{"compound": "Cr2AlC(0001)/hexagonal CdS(0001)A interface", "method": "r²SCAN+rVV10", "remark": "this method failed a lab check: work of separation", "work of separation W_sep [J m⁻²]": 2.54}
{"compound": "I4/mmm NbPd3(112) on Fm-3m Pd(111), fit 2", "method": "r²SCAN+rVV10", "work of separation W_sep [J m⁻²]": 4.51, "shortest distance across the interface [Å]": 2.62, "contact potential across the interface [eV]": -0.392}
{"compound": "Na(110)/HfC(001) interface", "method": "r²SCAN+rVV10", "work of separation W_sep [J m⁻²]": 0.900, "Wad (capped at 2γ_metal) [J m⁻²]": 0.526, "contact angle θ [deg]": 0, "interface spacing [Å]": 2.57}
{"compound": "BiGaO3(010)/Si2N2O(110) interface, coincidence cell 2", "method": "r²SCAN+rVV10", "work of separation W_sep [J m⁻²]": 1.98, "shortest distance across the interface [Å]": 1.66, "interface dipole (ID) [eV]": -2.52}
{"compound": "Co(0001)/CaMoO4(001) interface", "method": "r²SCAN+rVV10", "remark": "this method failed a lab check: a work of adhesion's change between two substrates", "work of separation W_sep [J m⁻²]": 0.950, "Wad (capped at 2γ_metal) [J m⁻²]": 0.955, "contact angle θ [deg]": 129}
{"compound": "Fm-3m DyH2(110) on I4/mmm Ba2ZrS4(001)", "method": "r²SCAN+rVV10", "remark": "this method failed a lab check: work of separation", "work of separation W_sep [J m⁻²]": 1.06}
{"compound": "Nb3Au(100)/Cs2S(100) interface", "method": "r²SCAN+rVV10", "remark": "this method failed a lab check: work of separation", "work of separation W_sep [J m⁻²]": 1.08}
{"compound": "BaNb4O6(100)/NiSi2(110) interface", "method": "r²SCAN+rVV10", "work of separation W_sep [J m⁻²]": 2.31, "shortest distance across the interface [Å]": 2.62, "contact potential across the interface [eV]": -1.38}
{"compound": "AlTi4N3(0001)/Cu(110) interface, coincidence cell 4", "method": "r²SCAN+rVV10", "work of separation W_sep [J m⁻²]": 4.25, "shortest distance across the interface [Å]": 2.49, "contact potential across the interface [eV]": 0.404}
{"compound": "Fm-3m TiN(100) on Pbcn MgTe2O5(010)", "method": "r²SCAN+rVV10", "remark": "this method failed a lab check: work of separation", "work of separation W_sep [J m⁻²]": 1.38}
{"compound": "Ti(0001)/hexagonal Si3N4(10-10) interface", "method": "r²SCAN+rVV10", "remark": "this method failed a lab check: work of separation", "work of separation W_sep [J m⁻²]": 4.41}
{"compound": "Ir(111)/Sc2O2S(0001) interface", "method": "r²SCAN+rVV10", "remark": "this method failed a lab check: work of separation", "work of separation W_sep [J m⁻²]": 1.11}
{"compound": "CsBr(110)/cubic ZrO2(110) interface", "method": "r²SCAN+rVV10", "work of separation W_sep [J m⁻²]": 0.545, "shortest distance across the interface [Å]": 2.98, "interface dipole (ID) [eV]": -0.963}
{"compound": "Pnnm RuSb2(110) on Cmc21 Si2N2O(010)", "method": "r²SCAN+rVV10", "work of separation W_sep [J m⁻²]": 1.28, "shortest distance across the interface [Å]": 2.19, "interface dipole (ID) [eV]": -0.639}
{"compound": "P21/m HfSe3(001) on P63mc ZnO(11-20)", "method": "r²SCAN+rVV10", "work of separation W_sep [J m⁻²]": 0.415, "shortest distance across the interface [Å]": 2.84, "interface dipole (ID) [eV]": -0.737}
{"compound": "KMgH3(110)/Si(110) interface, coincidence cell 2", "method": "r²SCAN+rVV10", "work of separation W_sep [J m⁻²]": 1.70, "shortest distance across the interface [Å]": 1.51, "interface dipole (ID) [eV]": -2.12}
{"compound": "SiC2N4(110)/CuGaSe2(110) interface", "method": "r²SCAN+rVV10", "work of separation W_sep [J m⁻²]": 0.377, "shortest distance across the interface [Å]": 1.86, "interface dipole (ID) [eV]": -0.566}
{"compound": "HfTe3(10-1)/cubic BN(110) interface", "method": "r²SCAN+rVV10", "remark": "this method failed a lab check: work of separation", "work of separation W_sep [J m⁻²]": 0.384}
{"compound": "NdN(100)/GaAs(100) interface", "method": "r²SCAN+rVV10", "work of separation W_sep [J m⁻²]": 1.16, "shortest distance across the interface [Å]": 1.96, "interface dipole (ID) [eV]": -2.10}
{"compound": "Fm-3m PbSe(100) on P4/nmm LaCuOS(001)", "method": "r²SCAN+rVV10", "work of separation W_sep [J m⁻²]": 0.926, "shortest distance across the interface [Å]": 2.41, "interface dipole (ID) [eV]": -0.294}
{"compound": "Cr(110)/N-terminated tungsten carbide-structured TaN(0001) interface", "method": "r²SCAN+rVV10", "work of separation W_sep [J m⁻²]": 5.60, "Wad (capped at 2γ_metal) [J m⁻²]": 5.60, "contact angle θ [deg]": 38.1, "interface spacing [Å]": 1.34}
{"compound": "TiGe2(010)/Al4C3(0001) interface", "method": "r²SCAN+rVV10", "remark": "this method failed a lab check: work of separation", "work of separation W_sep [J m⁻²]": 0.731}
{"compound": "Ag2SeO4(011)/VFeSb(110) interface", "method": "r²SCAN+rVV10", "work of separation W_sep [J m⁻²]": 3.32, "shortest distance across the interface [Å]": 1.71, "interface dipole (ID) [eV]": 1.87}
{"compound": "TiAl3(101)/NbIr(101) interface", "method": "r²SCAN+rVV10", "work of separation W_sep [J m⁻²]": 4.12, "shortest distance across the interface [Å]": 2.43, "contact potential across the interface [eV]": 0.0915}